Computed values

Compound, System, Method, Remark, Result
amorphous LaAlO3, "reaction La-O + NH3 → La-NH2 + H-O of one molecule with one La-O bond, at one 2.28 Å bond picked for a low transition state, with the attacked La bonded to 6 O, and the leaving O to 3 La at angles of 103° and 114° to the bond, with the molecule beside it, before it reacts", r2SCAN+rVV10, a learned potential made the glass; other bonds change too, distance from the attacked La to the leaving O 2.31 Å; distance from the attacked La to the molecule's N 3.21 Å; distance from the molecule's N to the transferred H 1.03 Å; distance from the leaving O to the transferred H 1.94 Å
amorphous La2Si2O7, "reaction La-O + HF → La-F + H-O of one molecule with one La-O bond, at one 2.51 Å bond picked as typical, with the attacked La bonded to 7 O, and the leaving O to 1 Si and 2 La at angles of 97° and 136° to the bond, in the product", r2SCAN+rVV10, a learned potential made the glass; other bonds change too; the molecule falls apart with no barrier, distance from the attacked La to the leaving O 3.85 Å; distance from the attacked La to the molecule's F 2.29 Å; distance from the molecule's F to the transferred H 1.42 Å; distance from the leaving O to the transferred H 1.00 Å